{"formula": "Hf2TiSe3Te3", "sg": "P3m1", "xc": "HSE06+D3(BJ)", "calculated bandgap [eV]": 0.00}
{"formula": "orthorhombic URe2", "xc": "DFT-LDA", "enthalpy of formation [eV per atom]": 0.08}
{"formula": "orthorhombic Ta3NiGe2Si2", "sg": "Pmm2, No. 25", "xc": "r²SCAN", "DOS near EF (about ±0.2 eV) [states/eV per atom]": 0.349}
{"formula": "tetragonal In2Ga3As4Sb", "sg": "I-4m2, No. 119", "case": "[100] axis strained uniaxially by -1%", "xc": "GGA-PBEsol", "E_strain [meV per atom]": 0.708, "uniaxial tensile stress (negative in compression) [GPa]": -0.849}